First-principles data

TiN in Fm3̄m, no. 225, Ru_Ti defect, element-rich limits at μ_i = μ_i(pure element) or where a vacancy formation energy reaches zero, other compounds neglected
functional: r2SCAN meta-GGA
remark: not checked against measurements
E_sol(Ru), Ti-rich, μ_Ru = E_bulk(Ru): 4.07 eV
E_sol(Ru), N-rich, μ_Ru = E_bulk(Ru): 1.85 eV

Si₃H₈/TiSi(210) (Si termination, lattice parameters b < c < a)
functional: rev-vdW-DF2
remark: an adsorbate has partly split
zero-point energy change on adsorption (ΔZPE): 0.04 eV
total net Bader charge summed over the adsorbate atoms: -0.86 e
Δφ on adsorption at 0.97 nm² per adsorbate: 0.18 eV
largest harmonic frequency of the adsorbed species: 2145 cm-1

single Ru adatom at a close-packed step of Mo(110)
functional: DFT (PBEsol)
remark: the same calculation in r2SCAN+rVV10 missed its lab check on metal adatoms
adsorption energy at the step foot, relative to the free atom (negative = bound): -7.530 eV

clean amorphous HfO₂ surface, etch step SOCl2(g) → Cl (on 1 Hf) + SOCl (on 1 Hf and 1 O) (SOCl2 breaking its S-Cl bond), 1.19 nm^2 surface supercell
functional: r2SCAN+rVV10
remark: not checked against measurements; one patch of a glass that a learned potential made
pre-reaction adsorption energy, negative for a bound state: -1.41 eV
reaction energy relative to the separated reactants: -2.88 eV